Simulation summary

DFT (PBEsol) run on Ge₄Se₅O₃ [P1] finished: mean electron effective mass = 0.28 m_e
r2SCAN meta-GGA run on SnGe₂Si₂ [P1] finished: calculated band gap = 0.47 eV